| Formula | Space group | Method | Atomic volume [Å³/atom] |
|---|---|---|---|
| ordered PtCoGe₀.₅Si₁.₅ | Pm | PET-MAD-S 1.6 (machine-learned potential) | 13.7 |
| In₂NI | P6̄m2 | DFT-LDA | 26.5 |